NaZn2GaSe4 in I-42m by r²SCAN -> bulk modulus K 51 GPa